Simulation summary

According to HSE06, a substitutional aluminum impurity at the titanium site in rutile (titania) (charge +1, spin 1, about Cs symmetry, nucleus: O with 1 Al at 1.95 Å and 2 Ti at 2.15 Å, with the most spin, mean of 2 alike) has a principal component of A(¹⁷O) with the smallest absolute value of 38.9 MHz, a ¹⁷O HFC principal value A$_{ii}$ (second largest in magnitude) of 39.9 MHz, a ¹⁷O HFC principal value A$_{ii}$ (greatest in magnitude) of -156 MHz and a core-polarization contribution to the ¹⁷O isotropic hyperfine coupling constant of 55.5 MHz.
According to HSE06, a substitutional chromium impurity at the hafnium site in baddeleyite-type hafnium dioxide (charge +1, spin 1/2, about C1 symmetry, nucleus: O with 1 Cr at 1.77 Å and 2 Hf at 2.15 to 2.19 Å, 1.77 Å from the atom with the most spin) has a principal component of A(¹⁷O) with the smallest absolute value of 10.8 MHz, a ¹⁷O HFC principal value A$_{ii}$ (second largest in magnitude) of -21.0 MHz, a ¹⁷O HFC principal value A$_{ii}$ (greatest in magnitude) of 21.7 MHz and a core-polarization contribution to the ¹⁷O isotropic hyperfine coupling constant of 0.58 MHz.